Simulation summary

At the rev-vdW-DF2 level, Mo₂S₄Te₂Zr (space group P3̄m1, #164) shows an energy of formation of -0.83 eV per atom.
At the r²SCAN level, O₆Pt₂Sr (space group P3̄1m, #162) shows an energy of formation of -1.15 eV per atom.